formula & space group & system & method & remark & result \\
\hline
dissociation of adsorbed Si$_2$H$_6$ into adsorbed SiH$_3$SiH$_2$ and H on I-precovered Mo(110) (6.2 I atoms per nm²) & - & 1.12 nm² surface supercell & harmonic transition-state theory on optB88-vdW//rev-vdW-DF2 & the same calculation in rev-vdW-DF2 missed its lab check on clean surfaces' barriers; any barrier to entering the layer is left out; the saddle is mainly another motion than the bond's breaking; may be too fast, as any rise to the separated fragments isn't counted; a reactant or product has no intact minimum & log10 of the reactive sticking coefficient at 300 °C, neglecting site blocking by the layer -2.1 \\
amorphous In-Ga oxide (In:Ga = 1:1) & - & O atom (bonded to 1 In and 2 Ga; 3.14 Å from the defect) at an O vacancy holding one H (charge +1; as H on metal; the missing O was bonded to 1 In and 2 Ga; nearest metals Ga at 1.9 Å, In at 2.3 Å, Ga at 2.8 Å, In at 3.5 Å and In at 3.6 Å) & r²SCAN & not checked against measurements; a learned potential made the glass; without the cell's charged background, about 0.2 eV higher per unit of positive charge; with the core hole its sign may differ & initial-state O 1s core-level binding energy shift relative to the O average in the defect-free film -0.59 eV; O 1s binding energy shift in the initial-state approximation, relative to the same atom without the defect -0.16 eV \\
In & I4/mmm, #139 & body-centered tetragonal, relaxed shear in the (011)[11$\bar{1}$] system & r²SCAN & in r2SCAN the structure is unstable, or nearly so, even before it's strained; so low a stress is rough, and there may be a later peak & true shear stress at a shear strain of 4.8% 0.12 GPa \\
iridium (100) surface, bare before adsorption, with 3.4 × 10¹⁴ Br atoms/cm² adsorbed & - & surface unit cell of 1.18 nm² & rev-vdW-DF2//r2SCAN+rVV10 & r2SCAN+rVV10 missed its lab check on level shifts & work function 5.11 eV; Δφ vs. the unmodified surface -0.69 eV \\
amorphous ternary oxide containing gallium and zinc in a mole ratio of 1 to 5 & - & O atom (bonded to 4 Zn at 1.94 to 2.16 Å), pristine structure from quench run 3 & LAK on r2SCAN geometries & such values missed their lab check; a learned potential made the glass & ¹⁷O QCC (C_Q) 1.84 MHz \\
AlSb (F-43m) at a substitutional Sn doping level of 5.4×10²⁰ cm⁻³ (Al-site dopant fraction x = 3.12%) & - & periodic dopant array, charge state q = 0, cell fixed to the undoped r2SCAN+rVV10 lattice, no SOC & LAK on r2SCAN geometries & not checked against measurements; its carriers are neither clearly free nor bound & change in VBM energy due to doping, with the host atom cores as reference -0.018 eV; band-unfolding weight of the VBM state 99 %; Sn character of the VBM 1.0 %; spin splitting at the top of the valence band (E$_{minority}$ − E$_{majority}$) 0.008 eV \\
H2 adsorbed on Si-terminated TaSi2(10-12) precovered with 5.2 Cl per nm² & - & 1.53 nm² cell & rev-vdW-DF2 & this method missed its lab check on clean surfaces & E$_{ad}$ (negative = bound) -0.07 eV; adsorption energy relative to that on the clean surface (positive = destabilized) -0.01 eV \\
gaseous LaH(NMe2)2 & - & name: bis(dimethylamido)hydridolanthanum & binary-encounter-Bethe (BEB) theory on Hartree-Fock orbitals with an ωB97M-V threshold & not checked against measurements & total electron-impact ionization cross section at 50 eV 21.0 Å²; total electron-impact ionization cross section at 70 eV 22.0 Å²; total electron-impact ionization cross section at 100 eV 21.3 Å²; total electron-impact ionization cross section at 200 eV 16.7 Å²; total electron-impact ionization cross section at 500 eV 9.72 Å²; total electron-impact ionization cross section at 1000 eV 5.87 Å² \\
amorphous ternary oxide containing gallium and zinc in a mole ratio of 1 to 2 & - & H atom (neighbours Ga at 1.64 Å (which has 4 O), Zn at 1.73 Å (4 O); nearest O at 2.48 and 2.54 Å) at an O vacancy with one H 2.9 Å away (charge 0; as H on metal; the missing O was bonded to 1 Ga and 3 Zn; the metals nearest to the vacant site are Zn at 1.7 Å, Zn at 1.9 Å, Ga at 3.4 Å, Zn at 3.4 Å and Ga at 3.6 Å) & LAK on r2SCAN geometries & not checked against measurements; a learned potential made the glass; this form is never the stable one in HSE06 & A$_{iso}$(¹H) 12.5 MHz; smallest-magnitude principal value of the ¹H hyperfine tensor 10.7 MHz; principal ¹H hyperfine coupling constant of intermediate magnitude 11.0 MHz; largest-magnitude eigenvalue of the ¹H hyperfine matrix 15.7 MHz \\
amorphous Al2O3 on amorphous SiO2 & - & O atom (bonded to 4 Al at 1.82 to 2.04 Å; 4.3 Å from the defect's centre; 5.4 Å into the amorphous Al2O3 from the interface) at an O vacancy (charge +2; 3.7 Å into the amorphous Al2O3 from the interface) in a stack & r2SCAN ΔSCF on HSE06 geometries & atoms' shifts narrowly missed their lab check; one small model of the interface; includes a wider rearrangement of the stack & O 1s chemical shift from the average binding energy in the bulk-like region of the amorphous Al$_2$O$_3$ in the absence of the defect 1.22 eV \\
reaction Ni(Me-amd)2* → Ni(CH3NC(CH3)NCH2)(Me-amd)* + H* on Ni/Si-terminated NiSi(111) precovered with 2.6 N(CH3)2 per nm² & - & 1.54 nm² cell, Me-amd: N,N'-dimethylacetamidinate & rev-vdW-DF2 & this method missed its lab check on clean surfaces' barriers; the surface itself rearranges; the layer rearranges into a higher form than its reference, and a lower one may exist; only an estimate, as no saddle converged & apparent activation barrier, referenced to the gas-phase reactant -1.72 eV; E$_{TS}$(covered) − E$_{TS}$(clean), both relative to the gas phase 1.75 eV \\
an extra Y atom in amorphous TiO2 & - & Fermi level at mid-gap & HSE06 on r2SCAN geometries & not checked against measurements; a learned potential made the glass & thermodynamically stable charge state 3 e \\
cleavage of the Si–H bond in the Si(GeH$_3$)$_3$–H cluster model of SiGe by NH$_2$O⁻ in aqueous solution & - & associative pathway, 3 additional explicit waters, etchant concentration 1 mol/L & ωB97M-V/SMD//B3LYP-D4 & this method missed its lab check & ΔG(separated reactants → reactant complex) at 25 °C 27.3 kJ mol⁻¹; relative Gibbs energy of the intermediate adduct (25 °C, separated reactants taken as zero) 3.4 kJ mol⁻¹; free energy of the second transition state (Si–H bond breaking and hydrogen transfer) with respect to the isolated reactants at 25 °C 75.8 kJ mol⁻¹; free energy of the product complex with respect to the isolated reactants at 25 °C -43.7 kJ mol⁻¹ \\
amorphous In-Ga-Zn oxide (In:Ga:Zn = 2:3:1) & - & O atom (bonded to 1 In and 2 Ga; to 2 In and 1 Ga without the defect; 1.83 Å from the defect) at interstitial H (charge -1; as a hydroxyl; nearest metals Ga at 2.4 Å, Zn at 2.6 Å, In at 2.8 Å, Ga at 3.0 Å and Ga at 3.1 Å) & HSE06 on r2SCAN geometries & such values missed their lab check; a learned potential made the glass; metals trap two of the electrons, and in HSE06 such forms are almost never as stable as charge +1; includes a lasting rearrangement of the glass & ¹⁷O QCC (C_Q) 3.32 MHz \\
tellurium substituted into the Σ9 (221)[1$\bar{1}$0] symmetric tilt grain boundary of fcc copper & - & 1 Te atom per 0.39 nm² of GB, loaded normal to the GB at 0 K, lateral dimensions fixed, 80-site bicrystal, minimum width 5.1 Å, GB spacing 12 Å, strain relative to the clean bicrystal length, tension positive & RPBE & - & normal component of stress at 0% extension -4.9 GPa; normal component of stress at 3% extension 0.0 GPa; normal component of stress at 6% extension 3.9 GPa; normal component of stress at 9% extension 6.7 GPa; normal component of stress at 12% extension 7.7 GPa; normal component of stress at 12.75% extension 6.2 GPa \\
fluorinated monoclinic HfO$_2$(001) with 7.6 × 10¹⁴ bridging F atoms/cm² & - & surface Hf atom (bonded to 4 O and 2 F, and to Cl of the adsorbate; 1.0 Å below the adsorbate-free surface's top heavy atom; Hf-O 1.93 to 2.24 Å, Hf-F 2.09 to 2.12 Å, Hf-adsorbate Cl 2.97 Å) beside intact adsorbed AlCl3, surface coverage 0.95 nm⁻² & PBEsol ΔSCF on r2SCAN+rVV10 geometries & its lab check passed, but had no case like this; one of several forms of this termination; the surface is metastable, as it has a lower form; less sure for a transition metal in a compound & Hf 4f7/2 CLS relative to the substrate component 0.18 eV \\
dmap (1-dimethylamino-2-propoxide) elimination step Al(dmap)Cl2* → AlCl2* + dmap* on Al-terminated NiAl(100) & - & dmap: 1-dimethylamino-2-propoxide & rev-vdW-DF2 & this method puts whole depositions too far uphill & reaction energy E$_{rxn}$, non-interacting separate adsorbates 0.24 eV \\
WN & Pm$\bar{3}$m, #221 & Cl bound to the N vacancy & RPBE on rescaled r2SCAN geometries & not checked against measurements; the lowest interstitial has a host atom off its site, which may take a high barrier to reach; in the undisturbed crystal it would dissolve less, bind to vacancies much more strongly and perhaps move faster & log₁₀ c$_v$ for 50% Cl trapping at 100 °C (c$_v$ in vacancies per host atom) -42.1; log₁₀ c$_v$ for 50% Cl trapping at 400 °C (c$_v$ in vacancies per host atom) -23.1; log₁₀ c$_v$ for 50% Cl trapping at 800 °C (c$_v$ in vacancies per host atom) -14.2 \\
amorphous ternary oxide containing indium and zinc in a mole ratio of 1 to 5 & - & Zn atom (bonded to 3 O; to 4 O without the defect; 2.61 Å from the defect) at an O vacancy with one H 2.6 Å away (charge +1; as H on metal; the missing O was bonded to 1 In and 3 Zn; the metals nearest to the vacant site are Zn at 2.4 Å, Zn at 2.6 Å, Zn at 2.7 Å, In at 2.9 Å and Zn at 3.1 Å) & LAK on r2SCAN geometries & such values missed their lab check; a learned potential made the glass; includes a lasting rearrangement of the glass & ⁶⁷Zn NQCC (C_Q) 56.9 MHz \\
the gas-phase protolysis WCl2F4 + HCl → WCl3F3 + HF & - & - & PW6B95-D3(BJ)//ωB97X-D3(BJ) & the same calculation in ωB97M-V missed its lab check on activation energies & activation enthalpy at 298 K relative to the separated reactants on the singlet surface 96.2 kJ mol⁻¹ \\
Hf$_{0.5}$Zr$_{0.5}$O$_2$ (Pca2₁) & - & (011) film, -1% biaxial strain, Hf$_{16}$Zr$_{16}$O$_{64}$ SQS cell, homogeneous polarization switching via Pbcm with O crossing the cation planes & r²SCAN & the same calculation in r2SCAN+rVV10 missed its lab check; real films switch at far lower fields & ideal coercive field from the steepest point of the switching energy profile, forward 16.7 MV/cm; ideal coercive field from the steepest point of the switching energy profile, backward 16.8 MV/cm \\
amorphous ternary oxide containing indium and zinc in a mole ratio of 1 to 2 & - & Zn atom (bonded to 4 O; 3.41 Å from the defect) at an O vacancy (charge 0; the missing O was bonded to 1 In and 2 Zn; nearest metals Zn at 1.6 Å, Zn at 1.6 Å, In at 1.9 Å, Zn at 3.3 Å and Zn at 3.4 Å) & LAK on r2SCAN geometries & such values missed their lab check; a learned potential made the glass & ⁶⁷Zn NQCC (C_Q) -26.8 MHz \\
F-terminated m-HfO$_2$($\bar{1}$11) (18.3 F nm⁻²) & - & reaction Hf* + F* + HCOOH(g) → Hf(HCOO)* + HF(g) at a top Hf atom (originally bonded to 6 F; already out on the surface, 6.3 Å from its lattice site), restructured surface, 1.31 nm² supercell & ωB97M-V//r2SCAN+rVV10 & not checked against measurements; includes a rearrangement of the surface; the surface has many rebuilt forms, and lower ones may exist; the surface is metastable, as it has a lower form & ΔE of ligand uptake -0.45 eV \\
clean AlN(10$\bar{1}$0) & - & etch step *AlCl2 + Cl2(g) → *AlCl2-Cl + Cl (on 1 Al and 1 N), where Cl is shared with Al (Cl2 splitting its Cl-Cl bond; once the site has reacted with 2 Cl2), surface unit cell of 0.93 nm² & r2SCAN+rVV10 & the saddle covers only a later part of the step & zero-point energy (ZPE) contribution to the barrier height, relative to the path's starting point -0.02 eV; difference in zero-point vibrational energy between the transition state and the separated reactants 0.02 eV \\
ferroelectric LiNbO$_3$ & - & K in an interstitial position (K$_{\mathrm{i}}$) & r2SCAN with HSE06 band edges & a lower state may be missing; a further charge may be stable & lowest stable net charge 0.00 e \\
stibnite Sb$_2$S$_3$ & Pnma, #62 & C atom occupying a S lattice site (CS), Wyckoff 4c, CN = 3 (Sb), d$_{avg}$ = 2.72 Å, μ$_i$ = μ$_i$(elemental phase) & r2SCAN+rVV10 with HSE06 band edges & not checked against measurements & formation energy (E$_F$ = E$_g$/2) 4.09 eV; stable charge state q at midgap E$_F$ -2 e \\
amorphous mixed oxide of indium, gallium and zinc in the atomic proportions 2:1:2 & - & Zn atom (bonded to 5 O; 3.88 Å from the defect) at an O vacancy with one H 2.9 Å away (charge -1; as H on metal; the missing O was bonded to 2 Ga and 1 Zn; the metals nearest to the vacant site are In at 2.1 Å, In at 2.1 Å, Zn at 2.2 Å, Zn at 3.3 Å and Ga at 3.4 Å) & r²SCAN & not checked against measurements; a learned potential made the glass; it may ionize in a larger cell; metals trap two of the electrons, and in HSE06 such forms are almost never as stable as charge +1; includes a lasting rearrangement of the glass; without the cell's charged background, about 0.2 eV higher per unit of positive charge; with the core hole its sign may differ & initial-state Zn 1s core-level binding energy shift relative to the Zn average in the defect-free film -0.24 eV; Zn 1s binding energy shift in the initial-state approximation, relative to the same atom without the defect 0.01 eV \\
amorphous InGaZnO$_4$ slab bearing 6.9 OH per square nanometer of surface & - & band of the Ga-O stretch of OH bonded to Ga (one mode per cell) at the reacting site after the step O-SiH2(NHtBu)* + H2O → O-SiH2(OH)* + tBuNH2 (earlier: SiH2(NHtBu)2 binds at O-H and loses NHtBu as tBuNH2), 1.2 nm² supercell & rev-vdW-DF2 & one small patch, and a learned potential made the glass; the product may have lower forms & mean internuclear distance r of the bonds taking part in the stretch 1.837 Å \\
RhAl & Pm-3m & randomly placed W atoms on Rh sites, 2.8 per 100 lattice sites, or 6% of the Rh sites & GGA-PBEsol & - & theoretical density 8.42 g cm⁻³; volume change relative to the perfect crystal with the same number of lattice sites (uncertainty at least 0.5 percentage points) 1.1 % \\
amorphous mixed oxide of indium, gallium and zinc in the atomic proportions 5:1:6 & - & Zn atom (bonded to 4 O; 3.92 Å from the defect) at an O vacancy holding one H (charge -1; as H on metal; the missing O was bonded to 3 In and 1 Zn; nearest metals Zn at 1.7 Å, In at 1.9 Å, In at 2.7 Å, Zn at 3.1 Å and In at 3.2 Å) & HSE06 on r2SCAN geometries & such values missed their lab check; a learned potential made the glass; metals trap two of the electrons, and in HSE06 such forms are almost never as stable as charge +1; the sign means little, as η is near 1 & ⁶⁷Zn NQCC (C_Q) -13.0 MHz \\
the reaction CHCHCHCHCCH* → CHCCHCHCHC* + H* on N/Ti-terminated TiN(100) & - & - & harmonic transition-state theory on rev-vdW-DF2 & this method missed its lab check on barriers & log10 k$_{fwd}$ (s⁻¹) at 200 °C 2.1; log10 k$_{fwd}$ (s⁻¹) at 300 °C 4.0; log10 k$_{fwd}$ (s⁻¹) at 400 °C 5.3; log10 of the reverse rate coefficient in s⁻¹ per surface site at 300 °C, for unit coverages of the reacting species 10.4 \\
BeTe & F$\bar{4}$3m, #216 & tensile axis ∥ [110], all other σ$_{ij}$ = 0 & r²SCAN & - & true axial stress σ$_t$ under 15% tensile strain 10.0 GPa; true axial stress σ$_t$ under 17.5% tensile strain 10.8 GPa; true axial stress σ$_t$ under 20% tensile strain 11.3 GPa; true axial stress σ$_t$ under 22.5% tensile strain 11.6 GPa; true axial stress σ$_t$ under 25% tensile strain 11.7 GPa; true axial stress σ$_t$ under 27.5% tensile strain 11.7 GPa \\